Relaxed structures from a DFT study of H2 adsorbed on Si(110), with one H on each top Si atom

They can include metastable forms and reference structures, such as a clean host or a free molecule. Learned potentials proposed many of the starting structures, and made any amorphous part.

A slab (H26Si60), relaxed in r2SCAN+rVV10 with the first 24 atoms held:
86
Lattice="11.531 0 0 0 10.8715 0 0 0 27" pbc="T T F"
H 0 0.874 5
H 3.844 0.874 5
H 7.687 0.874 5
H 1.922 3.203 5
H 5.766 3.203 5
H 9.609 3.203 5
H 0 6.309 5
H 3.844 6.309 5
H 7.687 6.309 5
H 1.922 8.639 5
H 5.766 8.639 5
H 9.609 8.639 5
Si 0 0 6.214
Si 3.844 0 6.214
Si 7.687 0 6.214
Si 1.922 4.077 6.214
Si 5.766 4.077 6.214
Si 9.609 4.077 6.214
Si 0 5.436 6.214
Si 3.844 5.436 6.214
Si 7.687 5.436 6.214
Si 1.922 9.513 6.214
Si 5.766 9.513 6.214
Si 9.609 9.513 6.214
Si 0 1.359 8.129
Si 3.844 1.359 8.129
Si 7.687 1.359 8.129
Si 1.922 2.718 8.129
Si 5.766 2.718 8.129
Si 9.609 2.718 8.129
Si 0 6.795 8.129
Si 3.844 6.795 8.128
Si 7.687 6.795 8.128
Si 1.922 8.154 8.129
Si 5.766 8.154 8.129
Si 9.609 8.154 8.129
Si 0 0 10.048
Si 3.844 0.001 10.048
Si 7.687 0.001 10.048
Si 1.922 4.077 10.047
Si 5.766 4.077 10.047
Si 9.609 4.077 10.047
Si 0 5.436 10.047
Si 3.844 5.436 10.046
Si 7.687 5.436 10.047
Si 1.922 9.513 10.048
Si 5.766 9.513 10.048
Si 9.609 9.513 10.048
Si 0 1.359 11.968
Si 3.845 1.36 11.968
Si 7.686 1.36 11.968
Si 1.922 2.718 11.968
Si 5.765 2.721 11.969
Si 9.609 2.718 11.968
Si 0 6.795 11.967
Si 3.844 6.794 11.965
Si 7.687 6.794 11.966
Si 1.922 8.154 11.967
Si 5.766 8.153 11.967
Si 9.609 8.154 11.967
Si 1.921 4.086 13.878
Si 5.766 4.088 13.882
Si 9.609 4.086 13.878
Si 0 5.428 13.878
Si 3.842 5.429 13.877
Si 7.688 5.43 13.879
Si 1.922 9.521 13.877
Si 5.765 9.52 13.878
Si 9.609 9.521 13.878
Si 0 10.863 13.878
Si 3.844 10.863 13.878
Si 7.687 10.863 13.878
H 0 0.865 15.091
H 3.844 0.864 15.092
H 7.686 0.864 15.092
H 1.922 3.212 15.092
H 5.765 3.208 15.09
H 9.609 3.212 15.091
H 0 6.302 15.091
H 3.836 6.311 15.083
H 7.694 6.31 15.086
H 1.922 8.647 15.091
H 5.766 8.645 15.091
H 9.609 8.647 15.091
H 5.55 5.754 17.115
H 5.843 5.188 17.496

A slab (H26Si60), relaxed in r2SCAN+rVV10 with the first 24 atoms held:
86
Lattice="11.531 0 0 0 10.8715 0 0 0 27" pbc="T T F"
H 0 0.874 5
H 3.844 0.874 5
H 7.687 0.874 5
H 1.922 3.203 5
H 5.766 3.203 5
H 9.609 3.203 5
H 0 6.309 5
H 3.844 6.309 5
H 7.687 6.309 5
H 1.922 8.639 5
H 5.766 8.639 5
H 9.609 8.639 5
Si 0 0 6.214
Si 3.844 0 6.214
Si 7.687 0 6.214
Si 1.922 4.077 6.214
Si 5.766 4.077 6.214
Si 9.609 4.077 6.214
Si 0 5.436 6.214
Si 3.844 5.436 6.214
Si 7.687 5.436 6.214
Si 1.922 9.513 6.214
Si 5.766 9.513 6.214
Si 9.609 9.513 6.214
Si 0 1.359 8.129
Si 3.844 1.359 8.129
Si 7.687 1.359 8.129
Si 1.922 2.718 8.129
Si 5.766 2.718 8.128
Si 9.609 2.718 8.129
Si 0 6.795 8.129
Si 3.844 6.795 8.128
Si 7.687 6.795 8.128
Si 1.922 8.154 8.129
Si 5.766 8.154 8.129
Si 9.609 8.154 8.129
Si 0 0 10.048
Si 3.844 0.001 10.048
Si 7.687 0.001 10.048
Si 1.922 4.077 10.047
Si 5.766 4.077 10.047
Si 9.609 4.077 10.048
Si 0 5.436 10.047
Si 3.844 5.436 10.046
Si 7.688 5.436 10.047
Si 1.922 9.513 10.048
Si 5.766 9.513 10.048
Si 9.609 9.513 10.048
Si 0 1.359 11.967
Si 3.845 1.36 11.968
Si 7.687 1.36 11.968
Si 1.922 2.718 11.968
Si 5.766 2.721 11.968
Si 9.609 2.718 11.968
Si 0 6.795 11.967
Si 3.844 6.794 11.966
Si 7.687 6.794 11.966
Si 1.922 8.153 11.967
Si 5.766 8.153 11.967
Si 9.609 8.153 11.967
Si 1.922 4.085 13.878
Si 5.766 4.088 13.88
Si 9.609 4.085 13.878
Si 0 5.428 13.878
Si 3.843 5.429 13.878
Si 7.689 5.429 13.879
Si 1.922 9.521 13.878
Si 5.766 9.52 13.878
Si 9.609 9.521 13.878
Si 0 10.863 13.878
Si 3.844 10.863 13.878
Si 7.687 10.863 13.878
H 0 0.865 15.091
H 3.844 0.864 15.092
H 7.687 0.864 15.092
H 1.922 3.212 15.092
H 5.766 3.205 15.087
H 9.609 3.212 15.091
H 0 6.302 15.091
H 3.837 6.31 15.086
H 7.694 6.309 15.087
H 1.922 8.648 15.091
H 5.765 8.646 15.091
H 9.609 8.648 15.091
H 5.613 5.699 17.269
H 5.849 5.001 17.354

A slab (H26Si60), relaxed in r2SCAN+rVV10 with the first 24 atoms held:
86
Lattice="11.531 0 0 0 10.8715 0 0 0 27" pbc="T T F"
H 0 0.874 5
H 3.844 0.874 5
H 7.687 0.874 5
H 1.922 3.203 5
H 5.766 3.203 5
H 9.609 3.203 5
H 0 6.309 5
H 3.844 6.309 5
H 7.687 6.309 5
H 1.922 8.639 5
H 5.766 8.639 5
H 9.609 8.639 5
Si 0 0 6.214
Si 3.844 0 6.214
Si 7.687 0 6.214
Si 1.922 4.077 6.214
Si 5.766 4.077 6.214
Si 9.609 4.077 6.214
Si 0 5.436 6.214
Si 3.844 5.436 6.214
Si 7.687 5.436 6.214
Si 1.922 9.513 6.214
Si 5.766 9.513 6.214
Si 9.609 9.513 6.214
Si 0 1.36 8.129
Si 3.844 1.36 8.128
Si 7.688 1.359 8.129
Si 1.922 2.718 8.129
Si 5.766 2.718 8.129
Si 9.609 2.718 8.129
Si 0 6.795 8.129
Si 3.844 6.795 8.129
Si 7.688 6.795 8.129
Si 1.922 8.153 8.129
Si 5.766 8.154 8.129
Si 9.609 8.154 8.129
Si 0 0 10.047
Si 3.844 0 10.046
Si 7.688 0 10.047
Si 1.922 4.077 10.048
Si 5.766 4.077 10.048
Si 9.61 4.077 10.048
Si 0 5.436 10.048
Si 3.844 5.436 10.048
Si 7.688 5.435 10.048
Si 1.922 9.512 10.048
Si 5.766 9.513 10.048
Si 9.609 9.513 10.048
Si 0 1.358 11.967
Si 3.844 1.359 11.966
Si 7.688 1.359 11.968
Si 1.922 2.718 11.967
Si 5.766 2.718 11.967
Si 9.61 2.718 11.968
Si 0.001 6.795 11.968
Si 3.844 6.795 11.968
Si 7.688 6.795 11.968
Si 1.923 8.155 11.968
Si 5.766 8.153 11.967
Si 9.61 8.154 11.968
Si 1.922 4.083 13.879
Si 5.766 4.085 13.878
Si 9.609 4.085 13.878
Si 0.001 5.427 13.878
Si 3.843 5.427 13.878
Si 7.688 5.427 13.878
Si 1.922 9.521 13.88
Si 5.766 9.52 13.878
Si 9.61 9.521 13.879
Si 0 10.864 13.879
Si 3.845 10.863 13.875
Si 7.688 10.863 13.878
H 3.852 0.872 15.084
H 7.688 0.864 15.092
H 11.528 0.87 15.089
H 1.921 3.208 15.092
H 5.766 3.212 15.092
H 9.61 3.212 15.092
H 0.001 6.3 15.092
H 3.843 6.3 15.092
H 7.688 6.3 15.092
H 1.924 8.644 15.091
H 5.765 8.647 15.091
H 9.61 8.647 15.092
H 2.148 0.349 17.153
H 1.847 10.788 17.676

A slab (H26Si60), relaxed in r2SCAN+rVV10 with the first 24 atoms held:
86
Lattice="11.531 0 0 0 10.8715 0 0 0 27" pbc="T T F"
H 0 0.874 5
H 3.844 0.874 5
H 7.687 0.874 5
H 1.922 3.203 5
H 5.766 3.203 5
H 9.609 3.203 5
H 0 6.309 5
H 3.844 6.309 5
H 7.687 6.309 5
H 1.922 8.639 5
H 5.766 8.639 5
H 9.609 8.639 5
Si 0 0 6.214
Si 3.844 0 6.214
Si 7.687 0 6.214
Si 1.922 4.077 6.214
Si 5.766 4.077 6.214
Si 9.609 4.077 6.214
Si 0 5.436 6.214
Si 3.844 5.436 6.214
Si 7.687 5.436 6.214
Si 1.922 9.513 6.214
Si 5.766 9.513 6.214
Si 9.609 9.513 6.214
Si 0 1.359 8.129
Si 3.844 1.359 8.129
Si 7.687 1.359 8.129
Si 1.922 2.718 8.129
Si 5.766 2.718 8.129
Si 9.609 2.718 8.129
Si 0 6.795 8.129
Si 3.844 6.795 8.129
Si 7.688 6.795 8.129
Si 1.922 8.153 8.128
Si 5.766 8.154 8.129
Si 9.609 8.153 8.128
Si 0 0 10.047
Si 3.844 0 10.048
Si 7.688 0 10.048
Si 1.922 4.077 10.048
Si 5.766 4.077 10.048
Si 9.61 4.076 10.048
Si 0 5.436 10.048
Si 3.844 5.436 10.048
Si 7.688 5.436 10.048
Si 1.922 9.513 10.046
Si 5.766 9.513 10.048
Si 9.609 9.513 10.047
Si 0 1.356 11.969
Si 3.844 1.359 11.968
Si 7.688 1.359 11.968
Si 1.921 2.718 11.968
Si 5.766 2.718 11.967
Si 9.611 2.717 11.968
Si 0 6.795 11.967
Si 3.844 6.795 11.967
Si 7.688 6.795 11.967
Si 1.922 8.155 11.966
Si 5.766 8.154 11.967
Si 9.61 8.155 11.966
Si 1.922 4.086 13.878
Si 5.766 4.086 13.878
Si 9.61 4.086 13.878
Si 0 5.429 13.878
Si 3.844 5.428 13.878
Si 7.688 5.428 13.878
Si 1.923 9.52 13.878
Si 5.766 9.521 13.878
Si 9.609 9.521 13.878
Si 0.001 10.862 13.881
Si 3.844 10.863 13.878
Si 7.688 10.863 13.879
H 0 0.869 15.09
H 3.844 0.865 15.092
H 7.688 0.865 15.092
H 1.921 3.213 15.092
H 5.766 3.212 15.091
H 9.61 3.213 15.092
H 0.001 6.303 15.091
H 3.843 6.301 15.091
H 7.688 6.301 15.091
H 1.928 8.64 15.086
H 5.766 8.647 15.091
H 9.604 8.641 15.087
H 11.454 9.079 17.189
H 0.167 9.545 17.712
